ordered Sr₃Si₀.₅Ge₀.₅O (Pmma), ordered Pmma structure with 33% unlike-atom pairs
functional: MACE-MPA-0 (machine-learned potential)
mean atomic volume: 26 Å³/atom

zinc-blende SiGe (F-43m)
functional: r2SCAN
mean atomic volume: 21 Å³/atom

ordered In₀.₂Ga₀.₂Al₀.₆P (Imm2)
functional: GFN1-xTB (tight binding)
incompressibility: 71 GPa

Ge2Si (P3m1), +4.5% biaxial strain in the (0001) plane
functional: GFN1-xTB (tight binding)
remark: doubtful: the gap is so narrow that the bands may be crossed or inverted
computed direct gap Eg,dir: 0.228 eV